DFT results

Formula & Symmetry & Case & Functional & Result \\
\hline
Na3AsS4 & P-421c & +2.4% biaxial strain in the (100) plane & HSE06@PBE & calculated direct gap E_g,dir 2.581 eV \\
Hf3SnO8 & Cmmm, #65 & - & GLLB-SC & conduction-band effective mass 0.57 m_e \\